## CF3 on an otherwise clean W(110) surface, coverage 0.88 per nm², intact
vdW-DF2 results
remark: at best metastable, as a reacted form is lower in r2SCAN+rVV10
shortest bond from adsorbate C to surface W: 2.27 Å